Simulation summary

1. (PH2Cl)(PCl3)(POCl3)·H2O (#1): r²SCAN+rVV10 heat of formation -0.87 eV atom⁻¹
2. TlZn2Sb2 (#139): r²SCAN ρ 7.25 g/cm3, E_hull (compound itself excluded from the hull) 34 meV/atom, E_coh per atom 2.07 eV atom⁻¹, electronic density of states at the Fermi level N(EF) 0.25 per eV per atom